Calculated properties

When MgGeP2 in Pna21 is calculated with vdW-DF-cx, the enthalpy of formation is -0.27 eV per atom.

When Hg3Cd4SeTe6 in No. 8 is calculated with PBEsol, the enthalpy of formation is -0.29 eV per atom.

When B6AsSb5 in No. 156 is calculated with LDA, the enthalpy of formation is 0.35 eV per atom.

When BaZrGe2O7 in No. 74 is calculated with PBEsol, the enthalpy of formation is -2.36 eV per atom.

We ran PBE+U on TiMn4Fe3O12 in No. 204 and found that its enthalpy of formation is -1.81 eV per atom.

We ran SevenNet-0 (machine-learned potential) on VMo3Ge4Si4 in No. 44 and found that its enthalpy of formation is -0.34 eV per atom.

When RhCo in P-6m2 is calculated with PW91 (remark: doubtful: it includes the strain energy of another functional's geometry), the enthalpy of formation is 0.09 eV per atom.

When LaLuAl2O6 in I-42m is calculated with PBE, the enthalpy of formation is -3.21 eV per atom.

When Sr2OI2 in No. 65 is calculated with LAK (remark: doubtful: it includes the strain energy of another functional's geometry), the enthalpy of formation is -2.24 eV per atom.

We ran PET-OMat-S (machine-learned potential) on SmAlGe in No. 109 and found that its enthalpy of formation is -0.66 eV per atom.

We ran LDA on NiAgCu2 in No. 123 and found that its enthalpy of formation is 0.16 eV per atom.

We ran LDA on ordered Hf0.25Ti0.75O2 in No. 21 (remark: doubtful: it includes the strain energy of another functional's geometry) and found that its enthalpy of formation is -3.55 eV per atom.

When NbCuCo2 in No. 123 is calculated with SevenNet-0 (machine-learned potential) (remark: doubtful: it relaxed to a cell whose proportions differ from the given one's by over 8%), the enthalpy of formation is 0.03 eV per atom.

We ran r2SCAN on BiScO3 in I4/mcm and found that its enthalpy of formation is -2.40 eV per atom.

We ran PET-OMat-S (machine-learned potential) on WCoSi in No. 62 and found that its enthalpy of formation is -0.41 eV per atom.

When RbScHf2O6 in No. 38 is calculated with MACE-MPA-0+D3(BJ) (machine-learned potential), the enthalpy of formation is -3.32 eV per atom.

When Ba2CaTi3O9 in P4/mmm is calculated with LDA (remark: doubtful: it includes the strain energy of another functional's geometry), the enthalpy of formation is -3.61 eV per atom.

When NiAsTe in Immm is calculated with PET-OMat-S (machine-learned potential) (remark: doubtful: it relaxed to a cell whose proportions differ from the given one's by over 8%), the enthalpy of formation is 0.02 eV per atom.

When ordered In0.5Ga0.5As0.25Sb0.75 in No. 160 is calculated with r2SCAN (remark: doubtful: it includes the strain energy of another functional's geometry), the enthalpy of formation is -0.26 eV per atom.

When PbCdS2 in P3m1 is calculated with LDA, the enthalpy of formation is -0.48 eV per atom.

We ran PBE+U on MnCo3Fe8O16 in No. 115 and found that its enthalpy of formation is -1.68 eV per atom.

When ordered Ga0.5Al1.5O3 in No. 148 is calculated with PBEsol, the enthalpy of formation is -2.73 eV per atom.

When ZnGeN2 in No. 156 is calculated with revPBE, the enthalpy of formation is 0.00 eV per atom.

When Pb2ZrRuO6 in I4mm is calculated with TPSS (remark: doubtful: it includes the strain energy of another functional's geometry), the enthalpy of formation is -1.79 eV per atom.